Relaxed structures from a DFT study of these cases:
- C on O's site with added H near the interface of amorphous HfO2 on amorphous InGaZn4O7
- C on O's site near the interface of amorphous HfO2 on amorphous InGaZn4O7

They can include metastable forms and reference structures, such as a clean host or a free molecule. Learned potentials proposed many of the starting structures, and made any amorphous part.

A periodic cell (CGa11HHf40In11O156Zn44, charge +5), relaxed in r2SCAN:
264
Lattice="11 0 0 0 11 0 0 0 26.5684" pbc="T T T"
O 4.432 8.566 0.174
O 10.978 7.116 0.537
O 2.986 6.443 0.612
O 9.755 9.499 0.83
In 1.49 2.473 0.891
O 6.792 8.992 0.968
Zn 7.335 7.119 1.096
Zn 0.203 10.77 1.052
O 6.197 5.537 1.314
Zn 2.827 8.338 1.336
O 1.225 4.455 1.413
Zn 5.879 1.789 1.49
O 1.86 9.924 1.563
In 8.042 10.528 1.558
O 5.143 10.975 1.577
Zn 4.418 5.973 1.916
O 10.848 1.539 2.043
Zn 10.161 7.923 2.146
Zn 3.307 0.008 2.253
O 7.789 1.445 2.261
O 2.604 1.81 2.54
Zn 5.586 9.178 2.537
O 5.345 3.22 2.651
O 8.861 4.101 2.66
Zn 6.888 4.311 2.693
Ga 9.288 2.343 2.771
O 8.419 7.259 2.788
O 4.284 7.83 2.781
Zn 1.456 5.196 3.123
O 3.401 5.469 3.617
O 7.047 10.001 3.633
O 0.094 6.48 3.697
Zn 0.948 1.769 3.762
In 3.687 3.2 3.792
O 10.215 9.173 3.911
In 9.008 5.673 4.067
O 3.935 10.591 4.134
O 1.649 3.52 4.354
Ga 3.659 7.177 4.395
Zn 8.196 8.663 4.407
Zn 5.742 0.222 4.463
O 9.889 1.856 4.534
O 7.033 4.834 4.623
O 2.177 8.328 4.641
Zn 10.054 10.923 4.749
Ga 0.377 7.971 4.757
O 1.184 0.269 5.242
O 4.956 2.129 5.209
Ga 2.67 10.021 5.281
Zn 6.342 3.385 5.622
Zn 0.878 4.628 5.712
O 8.157 7.179 5.685
O 4.865 7.337 5.749
O 9.917 4.918 5.842
Zn 6.42 6.22 5.867
Zn 9.483 3.009 6.137
O 8.895 10.389 6.209
O 5.939 10.789 6.451
O 0.019 7.975 6.561
O 2.075 5.731 6.747
Zn 4.544 1.196 6.849
Ga 1.075 1.317 6.792
Zn 5.232 8.94 6.788
O 7.718 2.356 6.897
O 0.373 2.978 6.944
Ga 7.621 0.42 7.006
O 3.255 9.537 6.988
O 5.651 4.742 7.159
In 9.463 6.592 7.223
Zn 3.819 5.346 7.511
Zn 10.187 9.569 7.477
O 2.732 1.085 7.588
O 10.947 0.364 7.945
Zn 1.593 7.318 7.868
Zn 1.049 4.321 8.257
O 6.258 8.102 8.305
O 5.185 1.876 8.609
In 6.607 3.44 8.598
O 8.244 5.289 8.564
O 10.951 5.885 8.641
Ga 2.523 10.328 8.569
O 7.564 0.057 8.823
O 9.392 8.373 8.835
O 2.806 4.038 8.942
O 3.427 6.8 8.989
O 1.274 8.966 8.984
Zn 3.276 2.214 9.289
In 6.651 6.256 9.546
Zn 4.544 8.274 9.472
Zn 5.651 0.311 9.633
Ga 0.143 0.968 9.655
In 7.619 9.115 9.749
O 4.066 10.148 9.684
O 0.018 2.915 9.79
O 1.893 0.644 9.996
Ga 9.699 5.49 9.986
O 5.427 4.67 10.128
Zn 8.067 1.053 10.524
In 3.406 5.317 10.521
O 7.27 2.793 10.609
C 10.304 3.636 10.575
In 10.861 8.785 10.573
H 0.81 6.338 10.722
O 9.89 0.33 10.812
O 6.096 7.846 10.793
O 8.222 5.811 11.135
O 3.798 2.046 11.212
O 0.04 6.663 11.209
O 6.741 10.746 11.245
O 8.908 8.624 11.468
Zn 5.474 3.046 11.587
In 3.162 10.931 11.634
O 9.905 3.191 11.697
Zn 7.999 4.064 11.95
O 1.956 4.644 11.993
O 1.37 9.639 11.968
O 3.757 6.643 12.158
Zn 2.304 2.731 12.318
Ga 5.246 7.75 12.422
Zn 10.246 1.341 12.507
O 4.227 9.261 12.454
Zn 8.304 7.088 12.644
Zn 2.538 8.186 12.63
Zn 8.456 10.054 12.615
O 4.963 4.097 13.148
Zn 0.579 5.75 13.113
Zn 5.827 10.878 13.061
O 0.932 1.523 13.304
O 3.982 0.591 13.538
Zn 3.307 5.147 13.538
O 8.761 0.808 13.558
O 6.284 1.851 13.561
O 6.449 7.002 13.577
Zn 0.843 10.476 13.738
O 7.935 4.054 13.855
O 9.627 6.38 13.865
O 1.478 7.368 13.973
O 7.034 9.591 13.966
O 10.053 9.711 13.996
O 2.778 3.054 14.2
Zn 6.216 5.048 14.271
Ga 7.931 2.232 14.413
Zn 10.605 7.951 14.519
Hf 4.634 2.385 14.616
O 0.278 4.645 14.71
Hf 0.915 2.789 15.092
O 1.973 10.078 15.241
Zn 3.909 10.408 15.159
O 9.605 2.875 15.327
O 3.192 5.804 15.326
O 4.382 8.491 15.26
Hf 9.332 4.978 15.404
Hf 8.521 10.315 15.369
Hf 6.468 7.969 15.542
O 7.329 5.902 15.712
O 8.592 8.237 15.824
O 5.175 3.947 15.912
Hf 2.515 7.684 15.857
O 4.814 0.977 16.11
O 7.729 1.207 16.054
O 0.34 1.333 16.347
O 0.528 8.182 16.308
O 6.76 9.793 16.516
O 2.136 3.255 16.663
O 9.826 10.328 16.868
Hf 3.499 4.66 16.997
O 9.816 6.037 17.122
Hf 1.1 10.451 17.087
O 5.611 7.084 17.207
Hf 9.339 2.026 17.291
O 8.145 3.832 17.396
Hf 9.873 8.057 17.428
Hf 6.145 0.413 17.51
Hf 6.657 5.21 17.529
O 2.731 9.011 17.521
O 2.975 6.489 17.721
O 10.633 3.563 17.814
O 2.256 0.718 18.065
Hf 1.245 2.351 18.448
O 5.022 4.479 18.464
Hf 4.24 8.01 18.473
O 7.926 0.875 18.646
O 5.066 10.008 18.607
O 10.535 1.143 18.699
O 0.134 9.415 18.703
O 8.525 8.777 18.768
O 7.789 6.072 18.889
O 2.571 3.945 19.04
Hf 9.575 4.943 19.023
O 5.437 1.673 19.168
O 0.536 6.954 19.386
Hf 9.488 10.596 19.542
O 5.736 7.556 19.86
Hf 4.367 3.33 20.076
O 8.798 3.395 20.091
Hf 1.805 5.601 20.144
O 0.132 4.469 20.307
O 3.057 7.551 20.281
Hf 7.785 7.708 20.319
Hf 1.185 8.749 20.292
Hf 4.501 10.98 20.302
O 2.59 10.267 20.402
O 1.071 2.043 20.517
Hf 7.335 1.951 20.577
O 9.145 6.346 20.926
O 9.115 1.024 21.016
O 0.135 10.408 21.025
O 3.613 1.647 21.097
O 6.075 3.567 21.062
O 8.776 9.365 21.119
O 6.349 0.285 21.214
O 3.63 4.983 21.181
Hf 10.363 2.705 21.378
Hf 4.803 7.443 21.657
Hf 1.811 0.641 21.807
O 4.667 9.514 21.8
O 0.124 8.085 22.048
O 1.395 5.966 22.203
O 6.797 8.171 22.195
O 5.894 5.967 22.565
O 7.598 2.392 22.657
Hf 10.094 6.108 22.655
Hf 9.949 9.915 22.705
O 0.021 1.187 22.838
O 10.227 4.042 22.884
Hf 6.337 10.132 22.878
O 1.732 3.326 22.971
O 1.917 9.73 22.998
Hf 6.536 4.106 23.058
Hf 2.976 4.731 23.119
O 3.596 7.238 23.28
Hf 1.61 7.744 23.472
O 8.223 10.716 23.51
O 4.631 3.53 23.645
O 8.251 5.448 23.566
O 9.052 8.003 23.612
O 2.447 1.05 23.79
Hf 7.151 7.137 24.067
O 5.692 0.585 24.203
Hf 0.636 2.417 24.466
O 0.078 6.723 24.534
O 5.902 8.824 24.55
Hf 7.8 1.434 24.617
O 10.873 9.638 24.612
Zn 9.202 4.046 24.776
O 2.509 5.716 24.828
Hf 4.077 1.945 24.922
O 9.614 2.027 24.918
O 7.241 3.48 24.982
Hf 1.923 10.438 24.976
O 5.663 6.042 25.184
O 2.25 8.434 25.29
Hf 4.003 7.156 25.432
O 2.429 2.929 25.643
O 0.011 4.107 25.573
Hf 9.927 8.128 25.62
O 3.692 0.06 25.815
O 8.175 7.209 25.892
O 0.858 0.868 26.037
Hf 5.537 10.165 26.164
O 7.303 0.33 26.264
Zn 6 4.38 26.272
Hf 1.107 5.628 26.341
O 5.167 2.606 26.425

A periodic cell (CGa11HHf40In11O156Zn44, charge +5), relaxed in r2SCAN:
264
Lattice="11 0 0 0 11 0 0 0 26.5684" pbc="T T T"
O 4.402 8.532 0.167
O 10.954 7.074 0.513
O 2.963 6.421 0.609
O 9.721 9.455 0.801
In 1.452 2.442 0.87
O 6.761 8.949 0.941
Zn 7.301 7.074 1.042
Zn 0.173 10.726 1.004
O 6.142 5.507 1.277
Zn 2.786 8.299 1.317
O 1.269 4.427 1.421
Zn 5.836 1.746 1.485
In 8.01 10.485 1.53
O 1.802 9.864 1.586
O 5.107 10.931 1.562
Zn 4.375 5.934 1.925
O 10.811 1.497 2
Zn 10.142 7.894 2.122
O 7.75 1.402 2.235
Zn 3.268 10.947 2.237
O 2.565 1.747 2.512
Zn 5.545 9.13 2.502
O 5.305 3.183 2.647
O 8.834 4.06 2.606
Zn 6.858 4.272 2.625
Ga 9.253 2.301 2.729
O 8.394 7.21 2.724
O 4.246 7.783 2.789
Zn 1.436 5.173 3.132
O 3.373 5.431 3.645
O 7.009 9.956 3.609
Zn 0.903 1.693 3.721
O 0.053 6.426 3.701
In 3.627 3.146 3.762
O 10.171 9.108 3.902
In 8.941 5.633 4.03
O 3.899 10.46 4.104
O 1.593 3.443 4.332
Zn 8.123 8.573 4.333
Zn 5.686 0.154 4.435
Ga 3.641 7.148 4.413
O 9.851 1.795 4.49
O 6.988 4.762 4.556
O 2.136 8.252 4.734
Zn 9.991 10.859 4.719
Ga 0.32 7.91 4.776
O 4.875 1.975 5.124
O 1.156 0.214 5.224
Ga 2.64 9.969 5.288
Zn 6.243 3.276 5.451
Zn 0.729 4.541 5.629
O 8.05 7.118 5.608
O 9.808 4.862 5.814
O 4.846 7.313 5.786
Zn 6.347 6.075 5.868
Zn 9.373 2.959 6.074
O 8.886 10.4 6.23
O 5.913 10.745 6.457
O 10.917 7.914 6.568
Ga 0.995 1.278 6.743
O 1.906 5.626 6.682
Zn 4.493 1.168 6.835
O 7.615 2.335 6.781
Zn 5.246 8.919 6.761
O 5.352 4.54 6.883
Ga 7.586 0.436 6.957
O 0.241 2.908 6.951
O 3.284 9.619 7.021
In 9.276 6.504 7.228
Zn 3.655 5.244 7.38
Zn 10.075 9.476 7.515
O 2.659 1.148 7.583
Zn 1.405 7.228 7.809
O 10.961 0.286 7.971
Zn 0.981 4.309 8.173
O 7.765 5.269 8.187
In 6.477 3.561 8.429
O 5.137 1.899 8.59
O 10.859 5.883 8.596
O 6.019 8.171 8.611
O 9.066 8.171 8.629
Ga 2.454 10.436 8.556
O 7.539 0.137 8.79
O 3.185 6.79 8.841
O 2.745 4.053 8.918
O 1.29 8.982 8.922
Zn 4.175 8.311 9.209
Zn 3.245 2.254 9.284
Zn 5.615 0.308 9.573
Ga 0.15 1.122 9.581
In 6.8 6.34 9.642
In 7.623 9.216 9.69
O 4 10.172 9.721
O 0.178 3.044 9.827
O 1.847 0.653 10.036
O 5.365 4.85 10.054
Ga 10.243 5.72 10.313
In 3.303 5.422 10.431
Zn 7.918 1.197 10.492
O 7.204 2.944 10.536
C 10.59 3.779 10.7
In 0.408 8.742 10.743
O 9.813 0.791 10.764
H 9.634 10.467 10.842
O 8.487 5.749 11.001
O 9.425 9.44 11.038
O 3.816 2.084 11.214
O 6.907 7.804 11.23
O 6.737 10.776 11.209
Zn 5.434 3.254 11.426
O 0.282 6.812 11.362
In 3.284 0.012 11.671
O 10.103 3.305 11.775
Zn 8.136 4.025 11.853
O 3.913 6.785 11.993
O 2.143 4.682 12.051
O 1.627 9.743 12.137
Zn 2.38 2.767 12.386
Ga 5.438 7.813 12.364
Zn 10.298 1.444 12.565
Zn 8.154 6.905 12.607
O 4.462 9.329 12.554
Zn 8.556 9.934 12.684
Zn 2.782 8.251 12.783
O 5.043 4.089 13.123
Zn 0.781 5.882 13.052
Zn 5.914 10.865 13.087
O 0.99 1.563 13.378
Zn 3.479 5.244 13.495
O 4.006 0.607 13.629
O 8.853 0.793 13.611
O 6.367 1.791 13.594
O 6.337 6.951 13.731
O 8.023 4.024 13.77
O 9.561 6.467 13.791
O 7.148 9.496 13.925
Zn 0.899 10.536 13.874
O 1.555 7.505 14.005
O 10.119 9.685 13.967
O 2.866 3.101 14.271
Zn 6.284 5.005 14.3
Ga 8.001 2.232 14.416
Hf 4.726 2.399 14.588
O 0.34 4.731 14.556
Zn 10.574 7.935 14.563
Hf 1.002 2.909 15.106
Hf 9.41 5.02 15.283
O 3.289 5.953 15.255
Zn 3.908 10.522 15.342
O 9.696 2.943 15.402
O 1.978 10.086 15.404
Hf 8.589 10.338 15.406
Hf 6.678 7.933 15.596
O 7.481 5.807 15.718
O 4.404 8.649 15.827
O 5.271 4.019 15.882
Hf 2.444 7.787 15.936
O 8.703 8.238 15.939
O 7.774 1.256 16.056
O 4.864 1.099 16.16
O 0.455 8.107 16.331
O 0.548 1.52 16.457
O 6.835 9.849 16.493
O 2.094 3.527 16.721
O 9.927 10.664 16.746
Hf 3.573 4.807 16.924
O 9.886 5.822 17.087
O 5.784 6.993 17.143
Hf 9.47 1.926 17.306
Hf 1.125 10.569 17.279
Hf 6.241 0.517 17.5
Hf 6.731 5.069 17.506
O 8.106 3.65 17.619
Hf 10.011 7.774 17.639
O 3.079 6.612 17.661
O 2.568 9.034 17.744
O 2.438 0.811 18.12
O 10.604 3.463 18.133
Hf 4.44 8.178 18.136
O 5.01 4.482 18.434
Hf 1.329 2.403 18.483
O 5.111 10.112 18.53
O 8.014 0.869 18.65
O 10.736 0.954 18.68
O 8.559 8.753 18.725
O 0.07 9.364 18.689
O 7.838 6.104 18.807
Hf 9.52 4.9 19.149
O 5.503 1.716 19.163
O 2.509 4.031 19.15
O 0.349 6.843 19.228
Hf 9.483 10.559 19.567
O 5.606 7.599 19.751
Hf 4.364 3.375 20.069
Hf 1.745 5.624 20.24
Hf 4.457 0.003 20.25
O 8.743 3.444 20.298
Hf 7.713 7.716 20.277
Hf 1.183 8.765 20.278
O 2.534 10.293 20.386
O 1.004 2.101 20.545
O 2.802 7.47 20.494
Hf 7.307 1.947 20.584
O 10.971 4.638 20.653
O 9.102 1.016 20.997
O 3.576 1.671 21.024
O 8.999 6.354 20.963
O 0.098 10.373 21.049
O 6.05 3.567 21.073
O 8.718 9.341 21.095
O 6.288 0.291 21.202
O 3.634 5.014 21.212
Hf 10.312 2.662 21.473
Hf 4.706 7.387 21.591
O 4.612 9.497 21.719
Hf 1.77 0.649 21.807
O 0.104 7.987 21.973
O 6.721 8.156 22.128
O 1.401 5.883 22.306
O 5.877 5.949 22.506
Hf 10.149 5.93 22.555
O 7.564 2.364 22.665
Hf 9.883 9.837 22.722
Hf 6.265 10.099 22.845
O 10.997 1.153 22.863
O 1.762 3.265 22.977
O 1.867 9.691 22.957
O 10.255 3.898 23.076
Hf 6.54 4.102 23.061
Hf 2.994 4.678 23.156
O 3.598 7.228 23.288
Hf 1.585 7.705 23.436
O 8.264 5.414 23.521
O 8.167 10.705 23.46
O 8.984 8.062 23.61
O 4.645 3.486 23.657
O 2.461 0.992 23.754
Hf 7.137 7.111 23.996
O 5.642 0.539 24.193
Hf 0.586 2.419 24.47
O 0.019 6.669 24.471
O 5.873 8.786 24.524
Hf 7.772 1.399 24.609
O 10.849 9.595 24.598
O 2.504 5.675 24.842
Hf 4.05 1.897 24.913
Zn 9.161 4.032 24.876
Hf 1.891 10.4 24.937
O 9.576 1.966 24.962
O 7.235 3.463 24.993
O 5.641 5.995 25.12
O 2.218 8.396 25.262
Hf 3.991 7.127 25.413
O 2.398 2.893 25.621
Hf 9.89 8.071 25.584
O 10.975 4.054 25.665
O 3.651 0.017 25.811
O 8.145 7.137 25.846
O 0.84 0.828 26.009
Hf 5.504 10.127 26.14
O 7.265 0.282 26.243
Zn 5.952 4.348 26.243
O 5.142 2.564 26.415
Hf 1.099 5.595 26.351

A periodic cell (CGa11HHf40In11O156Zn44, charge +5), relaxed in r2SCAN:
264
Lattice="11 0 0 0 11 0 0 0 26.5684" pbc="T T T"
O 4.411 8.545 0.153
O 10.943 7.092 0.512
O 2.957 6.438 0.599
O 9.739 9.482 0.808
In 1.475 2.447 0.894
O 6.776 8.982 0.946
Zn 7.311 7.104 1.048
Zn 0.196 10.742 1.047
O 6.17 5.522 1.287
Zn 2.8 8.327 1.301
O 1.23 4.437 1.406
Zn 5.848 1.762 1.486
In 8.03 10.518 1.52
O 1.822 9.884 1.632
O 5.102 10.95 1.585
Zn 4.389 5.958 1.887
O 10.834 1.516 2.044
Zn 10.12 7.904 2.111
O 7.77 1.42 2.251
Zn 3.278 10.968 2.3
Zn 5.58 9.159 2.508
O 2.578 1.779 2.557
O 8.847 4.077 2.64
O 5.338 3.195 2.665
Zn 6.875 4.3 2.656
Ga 9.268 2.318 2.76
O 8.388 7.226 2.765
O 4.279 7.815 2.755
Zn 1.442 5.181 3.114
O 3.387 5.454 3.607
O 7.02 9.977 3.633
O 0.07 6.456 3.688
Zn 0.919 1.749 3.775
In 3.666 3.177 3.784
O 10.174 9.152 3.89
In 8.983 5.646 4.055
O 3.892 10.538 4.194
O 1.633 3.507 4.363
Ga 3.666 7.168 4.359
Zn 8.157 8.617 4.373
Zn 5.71 0.173 4.465
O 9.866 1.835 4.53
O 7.021 4.794 4.602
Ga 0.355 7.965 4.713
O 2.165 8.283 4.651
Zn 10.008 10.895 4.757
O 4.93 2.037 5.172
O 1.137 0.226 5.27
Ga 2.62 9.975 5.328
Zn 6.312 3.312 5.536
Zn 0.826 4.617 5.698
O 8.113 7.156 5.679
O 4.848 7.301 5.741
O 9.876 4.922 5.842
Zn 6.378 6.132 5.867
Zn 9.44 2.998 6.128
O 8.894 10.355 6.244
O 0.069 8.017 6.539
O 5.898 10.719 6.481
Zn 4.511 1.159 6.832
Ga 1.028 1.304 6.804
O 1.936 5.74 6.831
Zn 5.256 8.873 6.776
O 7.654 2.299 6.851
O 0.342 2.972 6.941
Ga 7.596 0.378 7.005
O 5.453 4.602 7.013
O 3.134 9.351 7.052
In 9.488 6.703 7.188
Zn 3.715 5.279 7.479
Zn 10.242 9.598 7.532
O 2.701 0.995 7.56
Zn 1.865 7.587 7.647
O 10.878 0.428 7.988
O 7.851 5.072 8.239
Zn 0.964 4.369 8.253
O 6.283 8.03 8.321
In 6.417 3.388 8.518
O 5.085 1.796 8.624
H 8.739 4.846 8.589
O 10.462 5.538 8.646
Ga 2.522 10.343 8.626
O 7.534 0.042 8.834
O 9.38 8.31 8.771
O 2.728 4.03 8.942
O 3.428 6.831 8.923
O 1.2 9.05 8.961
Zn 3.211 2.213 9.33
Zn 4.591 8.246 9.461
In 6.691 6.215 9.62
Zn 5.643 0.287 9.694
Ga 0.147 0.989 9.699
In 7.659 9.101 9.714
O 4.058 10.1 9.744
O 0.105 2.933 9.915
O 1.913 0.677 10.024
O 5.359 4.686 10.081
Zn 8.072 1.061 10.526
O 7.25 2.802 10.543
In 3.291 5.389 10.481
Ga 10.215 5.631 10.455
In 10.945 8.771 10.64
O 9.893 0.321 10.841
C 10.503 3.646 10.794
O 6.154 7.837 10.823
O 8.369 5.77 11.01
O 3.844 2.01 11.239
O 0.319 6.804 11.29
O 6.757 10.747 11.28
O 8.928 8.632 11.426
Zn 5.476 3.096 11.552
In 3.208 10.934 11.711
O 9.941 3.109 11.8
Zn 8.052 4.017 11.869
O 2.049 4.613 12.028
O 1.444 9.69 12.012
O 3.775 6.681 12.121
Zn 2.365 2.715 12.346
Ga 5.275 7.757 12.433
Zn 10.319 1.248 12.567
Zn 8.322 7.092 12.564
Zn 2.539 8.167 12.61
O 4.277 9.261 12.627
Zn 8.464 10.047 12.605
O 5.027 4.126 13.134
Zn 0.71 5.872 13.067
Zn 5.854 10.87 13.119
O 1.006 1.509 13.344
O 6.328 1.851 13.545
Zn 3.376 5.171 13.541
O 4.013 0.6 13.627
O 8.787 0.793 13.586
O 6.476 7.005 13.596
O 7.999 4.04 13.779
O 9.63 6.404 13.793
Zn 0.902 10.432 13.824
O 1.482 7.484 14.033
O 7.073 9.552 13.981
O 10.081 9.716 13.971
O 2.861 3.084 14.22
Zn 6.293 5.058 14.251
Ga 7.978 2.248 14.393
Hf 4.714 2.425 14.613
O 0.349 4.685 14.591
Zn 10.529 7.954 14.577
Hf 1.004 2.857 15.077
O 9.689 2.887 15.33
Hf 9.413 4.98 15.293
O 3.236 5.929 15.293
Zn 3.916 10.496 15.307
O 1.992 10.068 15.364
Hf 8.572 10.356 15.377
Hf 6.693 7.96 15.558
O 7.474 5.851 15.674
O 4.397 8.628 15.819
O 5.254 4.035 15.889
Hf 2.433 7.78 15.921
O 8.708 8.255 15.905
O 7.735 1.266 16.03
O 4.859 1.086 16.148
O 0.451 8.203 16.344
O 0.532 1.468 16.415
O 6.843 9.837 16.533
O 2.151 3.436 16.673
O 9.862 10.687 16.784
Hf 3.559 4.788 16.968
O 9.909 5.878 17.057
O 5.799 7.016 17.124
Hf 1.113 10.551 17.222
Hf 9.458 1.924 17.259
Hf 6.235 0.512 17.492
O 8.152 3.718 17.506
Hf 6.733 5.119 17.475
Hf 10.01 7.817 17.636
O 3.077 6.612 17.694
O 2.571 9.039 17.728
O 10.635 3.488 17.955
O 2.397 0.794 18.102
Hf 4.444 8.19 18.112
O 5.051 4.501 18.441
Hf 1.323 2.405 18.456
O 5.095 10.124 18.531
O 7.993 0.902 18.647
O 10.69 1.038 18.692
O 8.556 8.777 18.721
O 0.065 9.42 18.683
O 7.867 6.117 18.787
Hf 9.555 4.877 19.048
O 2.556 4.051 19.065
O 5.491 1.729 19.161
O 0.374 6.917 19.219
Hf 9.477 10.603 19.547
O 5.621 7.614 19.742
Hf 4.375 3.385 20.055
Hf 4.465 0.022 20.249
O 8.768 3.428 20.204
Hf 1.754 5.648 20.18
Hf 7.73 7.725 20.263
Hf 1.193 8.797 20.253
O 0.061 4.552 20.432
O 2.55 10.318 20.391
O 1.054 2.103 20.526
O 2.812 7.508 20.507
Hf 7.316 1.966 20.583
O 9.107 1.036 21.013
O 3.601 1.688 21.047
O 9.034 6.373 20.952
O 0.115 10.413 21.033
O 6.06 3.596 21.063
O 8.736 9.36 21.083
O 6.307 0.294 21.187
O 3.603 5.008 21.191
Hf 10.347 2.712 21.423
Hf 4.71 7.425 21.573
O 4.616 9.516 21.726
Hf 1.784 0.676 21.803
O 0.111 8.055 21.978
O 6.735 8.18 22.129
O 1.348 5.91 22.255
O 5.862 5.976 22.502
Hf 10.076 6.074 22.62
O 7.537 2.381 22.663
Hf 9.903 9.884 22.685
O -0.001 1.184 22.847
Hf 6.268 10.122 22.838
O 1.706 3.284 22.971
O 10.2 4.008 22.958
O 1.886 9.727 22.969
Hf 6.505 4.123 23.058
Hf 2.941 4.699 23.121
O 3.597 7.237 23.276
Hf 1.602 7.735 23.41
O 8.17 10.697 23.475
O 4.606 3.518 23.649
O 8.216 5.439 23.553
O 9.027 7.996 23.565
O 2.445 1.031 23.776
Hf 7.115 7.14 23.997
O 5.643 0.568 24.193
Hf 0.591 2.41 24.48
O 0.057 6.718 24.498
O 5.867 8.817 24.522
Hf 7.764 1.415 24.593
O 10.834 9.632 24.585
Zn 9.159 4.038 24.799
O 2.501 5.687 24.827
Hf 4.048 1.928 24.919
O 9.575 1.997 24.929
Hf 1.891 10.419 24.94
O 7.216 3.466 24.983
O 5.643 6.019 25.131
O 2.22 8.418 25.255
Hf 3.984 7.138 25.399
O 2.392 2.91 25.64
O 10.971 4.09 25.598
Hf 9.904 8.105 25.579
O 3.653 0.039 25.815
O 8.14 7.212 25.844
O 0.837 0.842 26.033
Hf 5.5 10.15 26.141
Zn 5.969 4.365 26.247
O 7.255 0.323 26.251
Hf 1.087 5.611 26.329
O 5.128 2.593 26.432
